tsumoite (BiTe), (0001) biaxial strain, ε = +2.4%
functional: HSE
remark: doubtful: the step to a band edge, which was taken from another method's bands, may not hold here
theoretical band gap: 0.0 eV

Ti3Ta2Pt4Cu (space group P4mm)
functional: r²SCAN
theoretical band gap: 0.0 eV

FeGeSiO₆ (space group P2, no. 3)
functional: LDA
theoretical band gap: 0.4 eV

ScGaSe₂Te (space group R3m, no. 160)
functional: LDA
remark: doubtful: the gap is so narrow that the bands may be crossed or inverted
theoretical band gap: 0.0 eV

ordered Ge₀.₅Sn₀.₅S (space group P4mm, no. 99), 4 GPa
functional: GGA-PBE
theoretical band gap: 0.0 eV

ordered InSe₀.₅S₀.₅ (space group P6̄m2, no. 187)
functional: HSE
theoretical band gap: 1.3 eV

HgZnS2 (space group Cm), +0.75% biaxial strain in the (010) plane
functional: PBE0@PBE
theoretical band gap: 2.1 eV

NaNbSe2 (space group P63/mmc)
functional: LDA
theoretical band gap: 0.4 eV

ordered Sn₀.₂Si₀.₈C (space group R3m, no. 160), (0001) biaxial strain, ε = -1.5%
functional: HSE
theoretical band gap: 1.3 eV

ordered Mg₀.₂₅Zn₀.₅Cd₀.₂₅O (space group Pm, no. 6)
functional: GGA-PBEsol
theoretical band gap: 0.7 eV

Ta2Nb2AsP3 (space group C2), -2% uniaxial strain along [100]
functional: LDA
theoretical band gap: 0.0 eV

ordered WSnSe₀.₅Te₃.₅ (space group Pm, no. 6)
functional: optB88-vdW
theoretical band gap: 0.0 eV

L12 AuPd₃ (space group Pm3̄m, no. 221)
functional: revPBE
theoretical band gap: 0.0 eV

Cs2LiVS4 (space group Fddd), -1.2% uniaxial strain along [010]
functional: GLLB-SC
theoretical band gap: 2.7 eV

MgGeO₂ (space group P4mm, no. 99), 3 GPa
functional: optB88-vdW
theoretical band gap: 1.3 eV

ordered Ga₀.₅Al₁.₅BP₃ (space group P31m, no. 157)
functional: HSE06@PBE
theoretical band gap: 1.7 eV